Computed values

* a-Nb₂O₅–TiO₂ (52.7 mol% Nb₂O₅, 47.3 mol% TiO₂): r²SCAN+rVV10 (remark: a learned potential made the glass) dielectric constant (electronic part) 4.84, ε_s 28.1
* a-Ge₁₈As₅Te₄₀S₃₇ (at.%): r²SCAN+rVV10 (remark: a learned potential made the glass; the alloy has partly unmixed) isochoric specific heat capacity from harmonic phonons at 100 K 0.203 J/g·K, isochoric specific heat capacity from harmonic phonons at 150 K 0.244 J/g·K, isochoric specific heat capacity from harmonic phonons at 200 K 0.268 J/g·K, isochoric specific heat capacity from harmonic phonons at 250 K 0.281 J/g·K, isochoric specific heat capacity from harmonic phonons at room temperature 0.290 J/g·K, isochoric specific heat capacity from harmonic phonons at 400 K 0.299 J/g·K
* Fe₅₂Co₂₃P₂₅ amorphous alloy (at.%): DFT-r2SCAN (remark: a learned potential made the glass) isochoric specific heat capacity from harmonic phonons at 100 K 0.246 J/g·K, isochoric specific heat capacity from harmonic phonons at 150 K 0.341 J/g·K, isochoric specific heat capacity from harmonic phonons at 200 K 0.394 J/g·K, isochoric specific heat capacity from harmonic phonons at 250 K 0.425 J/g·K, isochoric specific heat capacity from harmonic phonons at room temperature 0.444 J/g·K, isochoric specific heat capacity from harmonic phonons at 400 K 0.465 J/g·K
* a-Si₀.₉₂B₀.₀₈O₀.₁₁N₁.₂₄: r²SCAN+rVV10 (remark: a learned potential made the glass) Born effective charge averaged over B atoms 2.10 e, Born effective charge averaged over N atoms -2.42 e, Born effective charge averaged over O atoms -2.07 e, Born effective charge averaged over Si atoms 3.31 e